amorphous phase of In-Ga-Zn-O with 1:4:1 cation stoichiometry, O atom (bonded to 2 In and 1 Ga; 4.00 Å from the defect) at an O vacancy (charge 0; the missing O was bonded to 1 In and 2 Ga; nearest metals Ga at 1.3 Å, In at 1.9 Å, Ga at 2.0 Å, Zn at 3.3 Å and Ga at 3.4 Å) / r2SCAN (remark: not checked against measurements; a learned potential made the glass; with the core hole its sign may differ) / initial-state O 1s binding-energy shift (relative to its element's mean in the defect-free film): -0.10 eV / initial-state O 1s binding-energy shift (relative to the same atom without the defect): -0.12 eV
a-InGaO (In:Ga = 1:2), O atom (bonded to 1 In and 2 Ga; 3.64 Å from the defect) at an O vacancy (charge 0; the missing O was bonded to 2 In and 2 Ga; nearest metals In at 1.8 Å, Ga at 2.1 Å, Ga at 2.1 Å, In at 2.6 Å and Ga at 3.3 Å) / r2SCAN (remark: not checked against measurements; a learned potential made the glass; with the core hole its sign may differ) / initial-state O 1s binding-energy shift (relative to its element's mean in the defect-free film): -0.04 eV / initial-state O 1s binding-energy shift (relative to the same atom without the defect): 0.20 eV
a-GaZnO (Ga:Zn = 1:2), O atom (neighbours Ga at 1.91 Å (which has 3 O), Zn at 1.94 Å (4 O), Zn at 2.00 Å (4 O), Zn at 2.00 Å (3 O); 2.5 Å from the defect) at an O vacancy holding one H (charge +1; as H on metal; the missing O was bonded to 1 Ga and 3 Zn; nearest metals Ga at 1.7 Å, Zn at 2.2 Å, Zn at 2.3 Å, Zn at 2.6 Å and Zn at 3.4 Å) / r2SCAN (remark: not checked against measurements; a learned potential made the glass; without the cell's charged background, about 0.2 eV higher per unit of positive charge; with the core hole its sign may differ) / initial-state O 1s binding-energy shift (relative to its element's mean in the defect-free film): 0.30 eV / initial-state O 1s binding-energy shift (relative to the same atom without the defect): 0.51 eV
amorphous phase of In-Ga-Zn-O with 10:1:1 cation stoichiometry, O atom (bonded to 4 In; 3.08 Å from the defect) at interstitial H (charge -1; as a hydroxyl; nearest metals In at 2.4 Å, In at 2.5 Å, In at 2.7 Å, In at 2.9 Å and Ga at 3.2 Å) / r2SCAN (remark: not checked against measurements; a learned potential made the glass; it may ionize in a larger cell; metals trap two of the electrons, and in HSE06 such forms are almost never as stable as charge +1; includes a lasting rearrangement of the glass; without the cell's charged background, about 0.2 eV higher per unit of positive charge; with the core hole its sign may differ) / initial-state O 1s binding-energy shift (relative to its element's mean in the defect-free film): 0.33 eV / initial-state O 1s binding-energy shift (relative to the same atom without the defect): 0.08 eV
a-GaZnO (Ga:Zn = 2:1), O atom (bonded to 2 Ga and 1 Zn; 2.77 Å from the defect) at an O vacancy (charge 0; the missing O was bonded to 2 Ga and 1 Zn; nearest metals Ga at 1.7 Å, Zn at 1.7 Å, Ga at 2.4 Å, Ga at 3.2 Å and Ga at 3.5 Å) / r2SCAN (remark: not checked against measurements; a learned potential made the glass; with the core hole its sign may differ) / initial-state O 1s binding-energy shift (relative to its element's mean in the defect-free film): 0.02 eV / initial-state O 1s binding-energy shift (relative to the same atom without the defect): 0.13 eV
amorphous phase of In-Ga-Zn-O with 3:2:1 cation stoichiometry, O atom (bonded to 2 In and 1 Ga; 3.02 Å from the defect) at an O vacancy holding one H (charge +1; as H on metal; the missing O was bonded to 2 In, 1 Ga and 1 Zn; nearest metals Ga at 1.9 Å, Zn at 2.1 Å, In at 2.3 Å, In at 2.7 Å and In at 3.2 Å) / r2SCAN (remark: not checked against measurements; a learned potential made the glass; without the cell's charged background, about 0.2 eV higher per unit of positive charge; with the core hole its sign may differ) / initial-state O 1s binding-energy shift (relative to its element's mean in the defect-free film): 0.00 eV / initial-state O 1s binding-energy shift (relative to the same atom without the defect): 0.09 eV
a-InZnO (In:Zn = 5:1), O atom (bonded to 3 In; 3.62 Å from the defect) at two interstitial H from a split H2 (charge 0; as one H on metal and a hydroxyl; the metals nearest to either H are In at 1.8 Å, Zn at 2.3 Å, Zn at 2.4 Å, In at 2.8 Å and In at 2.8 Å) / r2SCAN (remark: not checked against measurements; a learned potential made the glass; with the core hole its sign may differ) / initial-state O 1s binding-energy shift (relative to its element's mean in the defect-free film): -0.17 eV / initial-state O 1s binding-energy shift (relative to the same atom without the defect): 0.08 eV
a-GaZnO (Ga:Zn = 5:1), O atom (neighbours Ga at 1.83 Å (which has 4 O), Zn at 1.91 Å (4 O), Ga at 1.91 Å (5 O)), defect-free, quenched sample 3 / r2SCAN (remark: not checked against measurements; a learned potential made the glass) / initial-state O 1s binding-energy shift (relative to its element's mean in the defect-free film): -0.27 eV
amorphous phase of In-Ga-Zn-O with 2:3:1 cation stoichiometry, O atom (bonded to 1 In, 1 Ga and 1 Zn; 3.77 Å from the defect) at an O vacancy (charge +2; the missing O was bonded to 2 In, 1 Ga and 1 Zn; nearest metals In at 2.3 Å, Zn at 2.3 Å, In at 2.9 Å, Ga at 2.9 Å and Ga at 3.4 Å) / r2SCAN (remark: not checked against measurements; a learned potential made the glass; without the cell's charged background, about 0.2 eV higher per unit of positive charge; with the core hole its sign may differ) / initial-state O 1s binding-energy shift (relative to its element's mean in the defect-free film): -0.22 eV / initial-state O 1s binding-energy shift (relative to the same atom without the defect): 0.20 eV
amorphous phase of In-Ga-Zn-O with 1:3:6 cation stoichiometry, O atom (bonded to 1 Ga and 3 Zn; 3.73 Å from the defect) at an O vacancy (charge +2; the missing O was bonded to 1 Ga and 3 Zn; nearest metals Zn at 2.2 Å, Ga at 2.3 Å, Zn at 2.5 Å, Zn at 2.6 Å and Ga at 3.1 Å) / r2SCAN (remark: not checked against measurements; a learned potential made the glass; includes a lasting rearrangement of the glass; without the cell's charged background, about 0.2 eV higher per unit of positive charge; with the core hole its sign may differ) / initial-state O 1s binding-energy shift (relative to its element's mean in the defect-free film): 0.44 eV / initial-state O 1s binding-energy shift (relative to the same atom without the defect): 0.06 eV
a-InZnO (In:Zn = 2:1), O atom (of a hydroxyl; neighbours Zn at 2.03 Å (which has 4 O), In at 2.17 Å (6 O), In at 2.40 Å (6 O); H at 1.000 Å; 1.0 Å from the defect) at two interstitial H from a split H2 (charge 0; as one H on metal and a hydroxyl; the metals nearest to either H are Zn at 1.6 Å, Zn at 2.4 Å, In at 2.5 Å, Zn at 2.6 Å and In at 2.7 Å) / r2SCAN (remark: not checked against measurements; a learned potential made the glass; with the core hole its sign may differ) / initial-state O 1s binding-energy shift (relative to its element's mean in the defect-free film): 1.10 eV / initial-state O 1s binding-energy shift (relative to the same atom without the defect): 1.32 eV
amorphous phase of In-Ga-Zn-O with 4:1:1 cation stoichiometry, O atom (bonded to 1 In, 1 Ga and 1 Zn; to 1 In, 1 Ga and 2 Zn without the defect; 3.91 Å from the defect) at interstitial H (charge +1; as a hydroxyl; nearest metals Ga at 2.3 Å, Ga at 2.6 Å, In at 2.7 Å, Zn at 3.2 Å and In at 3.2 Å) / r2SCAN (remark: not checked against measurements; a learned potential made the glass; without the cell's charged background, about 0.2 eV higher per unit of positive charge; with the core hole its sign may differ) / initial-state O 1s binding-energy shift (relative to its element's mean in the defect-free film): 0.39 eV / initial-state O 1s binding-energy shift (relative to the same atom without the defect): -0.30 eV
amorphous phase of In-Ga-Zn-O with 5:1:6 cation stoichiometry, O atom (of a hydroxyl; neighbours Zn at 2.01 Å (which has 4 O), Zn at 2.08 Å (4 O), Zn at 2.14 Å (5 O); H at 0.974 Å; 0.97 Å from the defect) at interstitial H (charge +1; as a hydroxyl; nearest metals Zn at 2.5 Å, Zn at 2.5 Å, Zn at 2.5 Å, Zn at 2.6 Å and Zn at 2.8 Å) / r2SCAN (remark: not checked against measurements; a learned potential made the glass; includes a lasting rearrangement of the glass; without the cell's charged background, about 0.2 eV higher per unit of positive charge; with the core hole its sign may differ) / initial-state O 1s binding-energy shift (relative to its element's mean in the defect-free film): 1.05 eV / initial-state O 1s binding-energy shift (relative to the same atom without the defect): 1.18 eV
amorphous phase of In-Ga-Zn-O with 2:1:2 cation stoichiometry, O atom (bonded to 3 In and 1 Ga; 3.77 Å from the defect) at interstitial H (charge -1; as a hydroxyl; nearest metals Ga at 2.3 Å, Ga at 2.5 Å, Ga at 2.6 Å, Zn at 2.6 Å and In at 2.6 Å) / r2SCAN (remark: not checked against measurements; a learned potential made the glass; metals trap two of the electrons, and in HSE06 such forms are almost never as stable as charge +1; includes a lasting rearrangement of the glass; without the cell's charged background, about 0.2 eV higher per unit of positive charge; with the core hole its sign may differ) / initial-state O 1s binding-energy shift (relative to its element's mean in the defect-free film): 0.28 eV / initial-state O 1s binding-energy shift (relative to the same atom without the defect): 0.27 eV
a-InZnO (In:Zn = 1:3), O atom (bonded to 1 In and 3 Zn; 2.87 Å from the defect) at an O vacancy holding one H (charge +1; as H on metal; the missing O was bonded to 4 Zn; nearest metals Zn at 1.9 Å, Zn at 2.0 Å, Zn at 2.1 Å, Zn at 2.7 Å and Zn at 3.4 Å) / r2SCAN (remark: not checked against measurements; a learned potential made the glass; without the cell's charged background, about 0.2 eV higher per unit of positive charge; with the core hole its sign may differ) / initial-state O 1s binding-energy shift (relative to its element's mean in the defect-free film): 0.19 eV / initial-state O 1s binding-energy shift (relative to the same atom without the defect): 0.19 eV
a-InGaO (In:Ga = 1:1), O atom (bonded to 1 In and 2 Ga; 3.65 Å from the defect) at interstitial H (charge +1; as a hydroxyl; nearest metals In at 2.5 Å, Ga at 2.5 Å, Ga at 2.7 Å, Ga at 3.1 Å and Ga at 3.1 Å) / r2SCAN (remark: not checked against measurements; a learned potential made the glass; includes a lasting rearrangement of the glass; without the cell's charged background, about 0.2 eV higher per unit of positive charge; with the core hole its sign may differ) / initial-state O 1s binding-energy shift (relative to its element's mean in the defect-free film): 0.13 eV / initial-state O 1s binding-energy shift (relative to the same atom without the defect): 0.08 eV
amorphous phase of In-Ga-Zn-O with 2:1:3 cation stoichiometry, O atom (bonded to 1 In and 2 Zn; 3.08 Å from the defect) at an O vacancy with one H 3.7 Å away (charge +1; as H on metal; the missing O was bonded to 3 In and 2 Zn; the metals nearest to the vacant site are Zn at 2.2 Å, In at 2.2 Å, In at 2.3 Å, In at 2.5 Å and Zn at 2.5 Å) / r2SCAN (remark: not checked against measurements; a learned potential made the glass; without the cell's charged background, about 0.2 eV higher per unit of positive charge; with the core hole its sign may differ) / initial-state O 1s binding-energy shift (relative to its element's mean in the defect-free film): -0.14 eV / initial-state O 1s binding-energy shift (relative to the same atom without the defect): 0.10 eV
amorphous phase of In-Ga-Zn-O with 1:1:4 cation stoichiometry, O atom (bonded to 1 In, 1 Ga and 1 Zn; 3.61 Å from the defect) at an O vacancy holding one H (charge -1; as H on metal; the missing O was bonded to 1 In and 2 Zn; nearest metals Zn at 1.6 Å, Zn at 1.8 Å, In at 1.8 Å, Zn at 2.8 Å and In at 2.9 Å) / r2SCAN (remark: not checked against measurements; a learned potential made the glass; metals trap two of the electrons, and in HSE06 such forms are almost never as stable as charge +1; without the cell's charged background, about 0.2 eV higher per unit of positive charge; with the core hole its sign may differ) / initial-state O 1s binding-energy shift (relative to its element's mean in the defect-free film): -0.45 eV / initial-state O 1s binding-energy shift (relative to the same atom without the defect): -0.23 eV
a-InGaO (In:Ga = 2:1), O atom (bonded to 2 In and 2 Ga; 3.91 Å from the defect) at interstitial H (charge +1; as a hydroxyl; nearest metals Ga at 2.4 Å, Ga at 2.4 Å, Ga at 2.4 Å, In at 2.8 Å and In at 2.9 Å) / r2SCAN (remark: not checked against measurements; a learned potential made the glass; without the cell's charged background, about 0.2 eV higher per unit of positive charge; with the core hole its sign may differ) / initial-state O 1s binding-energy shift (relative to its element's mean in the defect-free film): 0.50 eV / initial-state O 1s binding-energy shift (relative to the same atom without the defect): 0.13 eV
a-InGaO (In:Ga = 1:5), O atom (bonded to 1 In and 2 Ga; 3.64 Å from the defect) at interstitial H (charge -1; as a hydroxyl; nearest metals Ga at 2.4 Å, In at 2.6 Å, Ga at 2.6 Å, Ga at 2.9 Å and In at 3.2 Å) / r2SCAN (remark: not checked against measurements; a learned potential made the glass; metals trap two of the electrons, and in HSE06 such forms are almost never as stable as charge +1; includes a lasting rearrangement of the glass; without the cell's charged background, about 0.2 eV higher per unit of positive charge; with the core hole its sign may differ) / initial-state O 1s binding-energy shift (relative to its element's mean in the defect-free film): 0.22 eV / initial-state O 1s binding-energy shift (relative to the same atom without the defect): -0.01 eV
amorphous In-Zn oxide (In:Zn = 1:2), O atom (bonded to 1 In and 3 Zn; 3.09 Å from the defect) at an O vacancy (charge 0; the missing O was bonded to 3 In and 2 Zn; nearest metals Zn at 1.6 Å, In at 1.9 Å, In at 2.4 Å, Zn at 2.4 Å and In at 2.7 Å) / r2SCAN (remark: not checked against measurements; a learned potential made the glass; includes a lasting rearrangement of the glass; with the core hole its sign may differ) / initial-state O 1s binding-energy shift (relative to its element's mean in the defect-free film): 0.50 eV / initial-state O 1s binding-energy shift (relative to the same atom without the defect): 0.04 eV
low-density a-InGaZnO4 (ρ = 5.24 g/cm³), O atom (bonded to 2 In and 1 Zn; 3.68 Å from the defect) at an O vacancy with one H 2.1 Å away (charge -1; as H on metal; the missing O was bonded to 2 Ga and 1 Zn; the metals nearest to the vacant site are Ga at 1.4 Å, Ga at 1.4 Å, Zn at 1.9 Å, Ga at 3.8 Å and In at 3.8 Å) / r2SCAN (remark: not checked against measurements; a learned potential made the glass; metals trap two of the electrons, and in HSE06 such forms are almost never as stable as charge +1; without the cell's charged background, about 0.2 eV higher per unit of positive charge; with the core hole its sign may differ) / initial-state O 1s binding-energy shift (relative to its element's mean in the defect-free film): -0.23 eV / initial-state O 1s binding-energy shift (relative to the same atom without the defect): -0.01 eV
a-GaZnO (Ga:Zn = 1:1), O atom (bonded to 2 Ga and 2 Zn; to 2 Ga and 1 Zn without the defect; 3.93 Å from the defect) at interstitial H (charge +1; as a hydroxyl; nearest metals Ga at 2.4 Å, Ga at 2.4 Å, Zn at 2.5 Å, Zn at 2.6 Å and Zn at 2.9 Å) / r2SCAN (remark: not checked against measurements; a learned potential made the glass; without the cell's charged background, about 0.2 eV higher per unit of positive charge; with the core hole its sign may differ) / initial-state O 1s binding-energy shift (relative to its element's mean in the defect-free film): 0.86 eV / initial-state O 1s binding-energy shift (relative to the same atom without the defect): 0.61 eV